We ran optPBE-vdW on tetragonal SrAu2Si2 (space group I4/mmm) and found that its formation enthalpy is -0.48 eV per atom.

When In3NbS4 (space group I-43m) is calculated with r2SCAN+rVV10, the formation enthalpy is -0.69 eV per atom.

We ran r2SCAN+D3(BJ)-ATM on tetragonal Rb2CdCl2Br2 (space group I4/mmm) and found that its formation enthalpy is -1.88 eV per atom.

We ran r2SCAN on tetragonal AuMg2GaO4 (space group I-42m) and found that its formation enthalpy is -1.93 eV per atom.

We ran r2SCAN on Cs2NaLuI6 (space group Fm-3m) and found that its formation enthalpy is -1.81 eV per atom.

When tetragonal BaRuIrAs2 (space group I-4m2) is calculated with OFR2, the formation enthalpy is -0.75 eV per atom.

When rhombohedral La3MoO6 (space group R-3) is calculated with HSE06 (remark: not the ground state), the formation enthalpy is -3.06 eV per atom.

We ran PBEsol+D3(BJ)+SOC on tetragonal MgCdAt4 (space group I41/a) (remark: doubtful: it includes the strain energy of another functional's geometry) and found that its formation enthalpy is -0.32 eV per atom.

We ran r2SCAN on orthorhombic TaWN2 (space group Pmn21) and found that its formation enthalpy is -0.49 eV per atom.

We ran r2SCAN on monoclinic CdMgZn3S2Te3 (space group Cm) and found that its formation enthalpy is -0.83 eV per atom.

We ran HSE06 on rhombohedral LiCdAs (space group R-3m) (remark: doubtful: it includes the strain energy of another functional's geometry) and found that its formation enthalpy is -0.40 eV per atom.

When orthorhombic Cd3S2Te (space group Imm2) is calculated with PET-OMAD-S (machine-learned potential), the formation enthalpy is -0.53 eV per atom.

We ran mBEEF on BeAg2GeS4 (space group I-4) and found that its formation enthalpy is -0.51 eV per atom.

We ran rSCAN on Mg3CdO4 (space group Pmm2) (remark: doubtful: it includes the strain energy of another functional's geometry) and found that its formation enthalpy is -2.47 eV per atom.

When TaIrGe (space group P-6m2) is calculated with rSCAN, the formation enthalpy is -0.53 eV per atom.

We ran HSE06 on BaMgAuGa2 (space group Imm2) and found that its formation enthalpy is -0.52 eV per atom.